First-principles data

CuMg2F6 (Cmce) by r²SCAN+U -> Vzz(Cu) -18.4 ×10²¹ V/m², ηQ(Cu) 0.03, magnitude of the Cu quadrupole coupling constant 98.0 MHz, Cu NQR frequency ν_NQR (highest line) 49.0 MHz, Vzz(Mg) 1.60 ×10²¹ V/m², ηQ(Mg) 0.40
RbK3Te2 (P-4m2) by HSE06 -> calculated Eg (direct) 2.93 eV, calculated E_gap with SO coupling 2.69 eV, calculated direct band gap with SOC 2.72 eV